First-principles data

| crystal | case | method | remark | result |
|---|---|---|---|---|
| amorphous InGaZnO<sub>4</sub> generated with a cooling rate of 3 K/ps | O atom (bonded to 1 Ga and 2 Zn; to 1 In, 1 Ga and 2 Zn without the defect; 2.64 Å from the defect) at interstitial H (charge -1; as a hydroxyl; nearest metals Zn at 2.3 Å, Zn at 2.5 Å, In at 2.6 Å, In at 2.6 Å and Ga at 3.0 Å) | HSE06 on r²SCAN geometries | such values missed their lab check; a learned potential made the glass; it may ionize in a larger cell; metals trap two of the electrons, and in HSE06 such forms are almost never as stable as charge +1 | C_Q (e²qQ/h) of ¹⁷O -3.85 MHz |
| In-Ga-Zn oxide (amorphous, 1:2:1 metal atomic ratio) | O atom (bonded to 3 In; to 4 In without the defect; 3.28 Å from the defect) at an O vacancy holding one H (charge -1; as H on metal; the missing O was bonded to 3 In and 1 Ga; nearest metals Ga at 2.3 Å, In at 2.3 Å, In at 2.4 Å, In at 2.5 Å and Zn at 3.1 Å) | HSE06 on r²SCAN geometries | such values missed their lab check; a learned potential made the glass; it may ionize in a larger cell; metals trap two of the electrons, and in HSE06 such forms are almost never as stable as charge +1; includes a lasting rearrangement of the glass | C_Q (e²qQ/h) of ¹⁷O 2.70 MHz |
| amorphous In-Ga-Zn oxide (In:Ga:Zn = 4:1:1) | O atom (neighbours Zn at 2.02 Å (which has 4 O), In at 2.13 Å (5 O), In at 2.23 Å (5 O), In at 2.26 Å (5 O); 2.54 Å from the defect) at interstitial H (charge -1; as H on metal; nearest metals In at 1.8 Å, In at 2.0 Å, In at 2.9 Å, In at 3.0 Å and Ga at 3.0 Å) | LAK on r²SCAN geometries | such values missed their lab check; a learned potential made the glass; usually not the lowest form at this charge; the sign means little, as η is near 1 | C_Q (e²qQ/h) of ¹⁷O 1.51 MHz; electric-field-gradient (EFG) asymmetry η 0.92 |
| amorphous In-Ga-Zn oxide (In:Ga:Zn = 2:1:1) | O atom (bonded to 1 In, 1 Ga and 2 Zn at 1.88 to 2.40 Å), defect-free, quenched sample 3 | HSE06 on r²SCAN geometries | such values missed their lab check; a learned potential made the glass | C_Q (e²qQ/h) of ¹⁷O 3.99 MHz |
| In-Ga-Zn oxide (amorphous, 5:1:6 metal atomic ratio) | O atom (bonded to 2 In and 2 Zn; 2.94 Å from the defect) at an O vacancy (charge +2; the missing O was bonded to 3 In; nearest metals In at 2.3 Å, In at 2.5 Å, In at 3.0 Å, In at 3.2 Å and In at 3.3 Å) | HSE06 on r²SCAN geometries | such values missed their lab check; a learned potential made the glass; includes a lasting rearrangement of the glass | C_Q (e²qQ/h) of ¹⁷O -2.12 MHz |
| In-Ga-Zn oxide (amorphous, 1:3:2 metal atomic ratio) | O atom (bonded to 2 In and 2 Zn; 3.63 Å from the defect) at interstitial H (charge +1; as a hydroxyl; nearest metals Ga at 2.4 Å, Zn at 2.6 Å, In at 2.6 Å, Ga at 2.7 Å and Zn at 2.9 Å) | HSE06 on r²SCAN geometries | such values missed their lab check; a learned potential made the glass | C_Q (e²qQ/h) of ¹⁷O -2.37 MHz |
| amorphous ternary oxide containing indium and gallium in a mole ratio of 1 to 5 | O atom (bonded to 1 In and 2 Ga at 1.87 to 2.11 Å) (the higher in coupling of 2 such), pristine structure from quench run 1 | r²SCAN | such values missed their lab check; a learned potential made the glass | C_Q (e²qQ/h) of ¹⁷O 5.28 MHz; electric-field-gradient (EFG) asymmetry η 0.13 |
| amorphous In-Ga-Zn oxide (In:Ga:Zn = 1:1:2) | O atom (bonded to 2 In, 1 Ga and 1 Zn; 2.68 Å from the defect) at interstitial H (charge +1; as a hydroxyl; nearest metals Ga at 2.3 Å, Zn at 2.4 Å, Zn at 2.5 Å, Zn at 2.6 Å and In at 3.1 Å) | HSE06 on r²SCAN geometries | such values missed their lab check; a learned potential made the glass | C_Q (e²qQ/h) of ¹⁷O 1.75 MHz |
| amorphous In<sub>2</sub>O<sub>3</sub> | O atom (bonded to 3 In; to 4 In without the defect; 2.76 Å from the defect) at an O vacancy holding one H (charge +1; as H on metal; the missing O was bonded to 4 In; nearest metals In at 1.9 Å, In at 2.2 Å, In at 2.3 Å, In at 2.5 Å and In at 3.7 Å) | LAK on r²SCAN geometries | such values missed their lab check; a learned potential made the glass; the sign means little, as η is near 1 | C_Q (e²qQ/h) of ¹⁷O 3.49 MHz |
| In-Ga-Zn oxide (amorphous, 1:1:4 metal atomic ratio) | O atom (bonded to 1 Ga and 2 Zn; 2.56 Å from the defect) at interstitial H (charge +1; as a hydroxyl; nearest metals Zn at 2.3 Å, Zn at 2.5 Å, Zn at 2.5 Å, In at 2.6 Å and Ga at 2.7 Å) | HSE06 on r²SCAN geometries | such values missed their lab check; a learned potential made the glass | C_Q (e²qQ/h) of ¹⁷O 5.39 MHz |
| In-Ga-Zn oxide (amorphous, 3:1:1 metal atomic ratio) | O atom (bonded to 2 In and 2 Zn; 3.28 Å from the defect) at an O vacancy (charge 0; the missing O was bonded to 3 In and 1 Ga; nearest metals In at 1.7 Å, Ga at 1.7 Å, In at 2.6 Å, In at 2.8 Å and In at 3.5 Å) | LAK on r²SCAN geometries | such values missed their lab check; a learned potential made the glass | C_Q (e²qQ/h) of ¹⁷O 2.29 MHz |
| amorphous In-Zn oxide (In:Zn = 1:1) | O atom (bonded to 4 In; 3.09 Å from the defect) at interstitial H (charge +1; as a hydroxyl; nearest metals In at 2.6 Å, Zn at 2.6 Å, In at 2.7 Å, In at 2.9 Å and In at 3.0 Å) | r²SCAN | such values missed their lab check; a learned potential made the glass; includes a lasting rearrangement of the glass | C_Q (e²qQ/h) of ¹⁷O -2.57 MHz; electric-field-gradient (EFG) asymmetry η 0.33 |